Computed values

Within r²SCAN+rVV10, Ge2HgS2Te (#164) is found to have a V/N of 22.1 Å3/atom.

Within BEEF-vdW, La2CdZnSb2O2 (#115) is found to have a polycrystalline shear modulus in the Voigt-Reuss-Hill approximation of 22.82 GPa, a Hill Young's modulus E_H of 59.98 GPa, an elastic constant C11 of 122.0 GPa, an elastic constant C12 of 33.99 GPa and an elastic constant C13 of 31.49 GPa.

Within PBEsol, Mn3Fe2Co2 (Cm) is found to have a formation energy from the elements of 0.10 eV atom⁻¹.

Within MACE-MPA-0 (machine-learned potential), Zr4Mn2Ir4NiPtAl4 (I-42m) is found to have a polycrystalline shear modulus in the Voigt-Reuss-Hill approximation of 40.92 GPa, a Hill Young's modulus E_H of 113.6 GPa, an elastic constant C11 of 216.8 GPa, an elastic constant C12 of 129.3 GPa, an elastic constant C13 of 163.1 GPa and an elastic constant C33 of 176.4 GPa.

Within MACE-MPA-0 (machine-learned potential), Hf4CO2N (#123) is found to have a polycrystalline shear modulus in the Voigt-Reuss-Hill approximation of 95.87 GPa, a Hill Young's modulus E_H of 255.6 GPa, an elastic constant C11 of 419.1 GPa, an elastic constant C12 of 225.1 GPa, an elastic constant C13 of 148.4 GPa and an elastic constant C33 of 423.5 GPa.

Within r²SCAN, MnCo7 (#139) is found to have a computed band gap of 0.00 eV.

Within rev-vdW-DF2, alpha-SnSe (Pnma) (-0.75% uniaxial strain along [001]) (remark: doubtful) is found to have an electron effective mass m* of 0.15 m_0.

Within r²SCAN-L, Co3Ni (#187) (+1% (0001) biaxial strain) is found to have a DOS near E_F (about ±0.2 eV) of 0.902 states/eV per atom, an average Fermi velocity of 3.158 10⁵ m/s, a DOS spin polarization near E_F of -68.69 %, a maximum local spin moment of 1.732 Bohr magnetons, an elastic strain energy of 2.393 meV per atom and a half-trace of the in-plane stress tensor (compression negative) of 4.362 GPa.

PbCdTe2 (#156) was studied in LDA, where its formation energy from the elements equals -0.19 eV atom⁻¹.

MgZnO2 (#156) was studied in PBEsol (remark: without LO-TO splitting), where its top zone-centre optical mode equals 535 cm^-1.

Within LDA, C2H10N2OSe3W (#14) is found to have a computed band gap of 1.98 eV.

V5WRu4 (#123) was studied in HSEsol, where its computed band gap equals 0.00 eV.

SrPdNiGa5 (Imm2) was studied in r²SCAN (remark: doubtful: it includes the strain energy of another functional's geometry), where its formation energy from the elements equals -0.51 eV atom⁻¹.

FeIr4In3 (#123) (+2.4% (001) biaxial strain) was studied in r²SCAN, where its DOS near E_F (about ±0.2 eV) equals 0.324 states/eV per atom, its DOS spin polarization near E_F equals -25.90 %, its maximum local spin moment equals 3.528 Bohr magnetons, its atomic orbital magnetic moment (most magnetic element) equals 0.090 Bohr magnetons, its elastic strain energy equals 3.766 meV per atom and its half-trace of the in-plane stress tensor (compression negative) equals 1.144 GPa.

carbon diselenide (#136) (under 1.5 GPa) was studied in r²SCAN+rVV10, where its dilatation ΔV/V equals -13.89 %.

Ba2ZnSeO6 (#225) was studied in r²SCAN, where its lattice parameter a equals 7.979 Å, its density equals 6.734 g/cm^3, its average nearest-neighbor distance equals 2.068 Å, its shortest O–X distance (X in the first shell) equals 1.840 Å and its largest O–ligand distance in the first coordination shell equals 1.840 Å.